Simulation summary

r2SCAN+rVV10 gives ordered Ga<sub>0.5</sub>Al<sub>0.5</sub>Cl<sub>3</sub> [P-31m, trigonal] a rigidity modulus of 11 GPa and a Young's modulus of 29 GPa.